Calculated properties

Calculations on ZnSnP4O12 (space group C2/c) with r2SCAN meta-GGA yield a mean Bader charge on zinc atoms of 1.53 e, a mean Bader charge on tin atoms of 1.62 e, a mean Bader charge on phosphorus atoms of 3.88 e and a mean Bader charge on oxygen atoms of -1.55 e.
With r2SCAN meta-GGA, we obtain for tetragonal Tb2Cu2In (space group P4/mbm) a mean Bader charge on terbium atoms of 1.44 e, a mean Bader charge on copper atoms of -1.05 e and a mean Bader charge on indium atoms of -0.76 e.
With r2SCAN meta-GGA, we obtain for Fe2CoNi3 (space group Cmmm) a mean Bader charge on iron atoms of 0.39 e, a mean Bader charge on cobalt atoms of 0.03 e and a mean Bader charge on nickel atoms of -0.27 e.
Calculations on MgMnHfS4 (space group Imma) with r2SCAN meta-GGA yield a mean Bader charge on magnesium atoms of 1.68 e, a mean Bader charge on manganese atoms of 1.31 e, a mean Bader charge on hafnium atoms of 2.30 e and a mean Bader charge on sulfur atoms of -1.32 e.
Calculations on monoclinic Ac5O4(SeO3)2Cl3 (space group C2/m) with r2SCAN meta-GGA yield a mean Bader charge on actinium atoms of 2.31 e, a mean Bader charge on selenium atoms of 2.08 e, a mean Bader charge on chlorine atoms of -0.81 e and a mean Bader charge on oxygen atoms of -1.33 e.
With r2SCAN meta-GGA, we obtain for orthorhombic Gd2Au (space group Pnma) a mean Bader charge on gadolinium atoms of 1.24 e and a mean Bader charge on gold atoms of -2.49 e.
Calculations on GeTaS2 (space group P63/mmc) with r2SCAN meta-GGA yield a mean Bader charge on germanium atoms of 0.34 e, a mean Bader charge on tantalum atoms of 1.67 e and a mean Bader charge on sulfur atoms of -1.01 e.
With r2SCAN meta-GGA, we obtain for tetragonal V5B2P (space group I4/mcm) a mean Bader charge on vanadium atoms of 0.92 e, a mean Bader charge on boron atoms of -1.39 e and a mean Bader charge on phosphorus atoms of -1.84 e.